## a (110) superlattice of rutile TiO2 and SnO2, 2 and 2 cation planes in turn, stress-free
PBEsol results
remark: not checked against measurements
energy relative to 0.5 rutile TiO2 + 0.5 rutile SnO2: 94.3 meV per formula unit